First-principles data

Formula, Space group, Case, Method, Result
AuInSe2, R3m, "(11-20) surface, 4.3 Å film", PBEsol, ionization potential 5.6 eV
ordered W0.75Mo0.25STe0.5Se0.5, No. 6, -, r2SCAN+D3(BJ), mean distance from Se to its 3 nearest neighbours 2.528 Å; mean distance from Te to its 3 nearest neighbours 2.706 Å